First-principles data

the aqueous cleavage of the In-N bond of In(OH)2(H2O)-NHIn(OH)2(H2O) (a cluster model of InN) by HF, 3 further explicit waters, etchant at 1 mol/L, a path on which the metal first binds the new group by ωB97M-V/C-PCM//B3LYP-D4 (remark: this method missed its lab check; the change with temperature is unreliable; the metal has fewer neighbors than in many solids, so may react far more easily than its film; the metal may hold too few waters; ωB97M-V's barriers on metals are below measured ones; forms with a further bridge, which can be much lower, were left out) => log10 of the reaction rate per bond in 1/s from the Eyring equation at 80 °C with 1 M etchant 4.1
aqueous SiH(GeH3)(OH)-GeH3 + HF + H3O⁺ reaction (Si–Ge cleavage, SiGe cluster model), extra explicit H2O: 3, etchant: 1 mol/L, preassociated, mechanism: associative by LC-ωPBE-D3(BJ)/SMD//B3LYP-D4 (remark: this method missed its lab check; the change with temperature is unreliable; ωB97M-V's barriers for Ge and SiGe are far above those from measured etch rates) => log₁₀(k_TST/s⁻¹) per bond (80 °C, [preassociated etchant] = 1 M) -5.0
aqueous cleavage of the Ge-Ge bond of GeH2-Ge on an edge of a ten-atom cage cut from germanium and capped with H, as on a (100) face (a cluster model of germanium) by HF, with 3 extra water molecules treated explicitly, 1 mol L⁻¹ etchant, direct pathway involving no adduct by r2SCAN-D4/SMD//B3LYP-D4 (remark: this method missed its lab check; the change with temperature is unreliable; ωB97M-V's barriers for Ge and SiGe are far above those from measured etch rates) => log10 of the reaction rate per bond in 1/s from the Eyring equation at 80 °C with 1 M etchant -11.5
water attack on cluster-modeled WO3 (WO2(OH)-OWO2OH) with W-O bond rupture in aqueous solution, microsolvated by 4 additional waters, hydrolysis in pure water by PBE0-D3(BJ)/SMD//B3LYP-D4 (remark: this method missed its lab check; the change with temperature is unreliable; the metal has fewer neighbors than in many solids, so may react far more easily than its film; the metal may hold too few waters; ωB97M-V's barriers on metals are below measured ones; forms with a further bridge, which can be much lower, were left out) => decadic logarithm of the Eyring–Polanyi rate per bond in s⁻¹ at 80 °C in neat water 6.5, decadic logarithm of the Eyring–Polanyi rate per bond in s⁻¹ at 160 °C in neat water 7.6
H3PO4-assisted hydrolysis of the Si–O bond in Si(OH)3-OHf(OH)3 (hafnium silicate cluster model) in aqueous solution, 3 extra explicit H2O, [etchant] = 1 M, associative pathway by ωB97M-V/SMD//B3LYP-D4 (remark: this method missed its lab check; the change with temperature is unreliable; the metal has fewer neighbors than in many solids, so may react far more easily than its film; the metal may hold too few waters; forms with a further bridge, which can be much lower, were left out) => log10 of the reaction rate per bond in 1/s from the Eyring equation at 80 °C with 1 M etchant 0.4, log10 of the reaction rate per bond in 1/s from the Eyring equation at 160 °C with 1 M etchant 2.4